Calculations on MgF2 in P42/mnm (rutile-type structure, in tension along [001], other stresses relaxed) with r2SCAN meta-GGA yield an E<sub>strain</sub> at tensile strain ε = 1% of 0.6 meV/atom, an E<sub>strain</sub> at tensile strain ε = 2.5% of 3.6 meV/atom, an E<sub>strain</sub> at tensile strain ε = 5% of 13.6 meV/atom, an E<sub>strain</sub> at tensile strain ε = 7.5% of 29.3 meV/atom, an E<sub>strain</sub> at tensile strain ε = 10% of 49.8 meV/atom and an E<sub>strain</sub> at tensile strain ε = 12.5% of 73.9 meV/atom.